First-principles data

Calculations on MgAl2SnO6 [R3] (+1.5% biaxial strain in the (0001) plane) with PBE0-1/3 yield a calculated band gap of 6.48 eV. With HSE06, we obtain for RbScGeCl6 [P312, No. 149] ((10-10)-plane biaxial strain: -1.5%) a volume of 31.7 Å³ per atom. Calculations on yttrium oxytelluride [I4/mmm, No. 139] (uniaxial strain ∥ [100]: -0.8%) with HSE06 yield a lattice constant c of 12.47 Å, a density of 5.913 g/cm³, a mean distance to the nearest neighbour of 2.464 Å, a shortest distance from O to its first shell of neighbours of 2.224 Å, a longest distance from O to its first shell of neighbours of 2.234 Å and a mean transverse strain of 0.170 %. With r²SCAN, we obtain for Hg3SSe2 [P3m1, No. 156] (at 2 GPa) a volume of 27.4 Å³ per atom. Calculations on MoCuAl4 [R-3m, No. 166] with HSE06 yield a calculated band gap of 0.00 eV. With PBEsol, we obtain for NbSi4C5 [I-4] a bulk modulus of 208 GPa. Calculations on IrPdO2 [R-3m, No. 166] with PBEsol yield a calculated band gap of 0.00 eV. With LDA, we obtain for CoRh2Zn [P4/mmm, No. 123] a calculated band gap of 0.00 eV. Calculations on ScMo5 [C2/m, No. 12] (at 6 GPa) with r²SCAN yield a lowest optical phonon at the zone centre (negative if imaginary) of 151.7 cm⁻¹. Calculations on Ag2Au2SnPbO4 [C2, No. 5] with HSE06 yield a formation energy of -0.49 eV per atom. With PBEsol, we obtain for CsLaTl2I6 [R3, No. 146] a bulk modulus of 10 GPa. With PBEsol+SOC, we obtain for CdSe [Fm-3m] (+1.2% biaxial strain in the (110) plane) a density of states within about 0.2 eV of the Fermi level of 0.318 states/eV per atom and a mean Fermi velocity of 3.862 10⁵ m/s.